Computed values

Formula & Symmetry & Theory & Elastic Debye temperature [K] \\
\hline
HfNbC2 & P4/mmm & PBEsol & 641.5 \\
NiCuAl & P3m1, no. 156 & r2SCAN & 430.6 \\
TaSb2 & C2/m & PBEsol & 320.8 \\
SnHfO₄ & Cmmm, no. 65 & PBEsol & 495.8 \\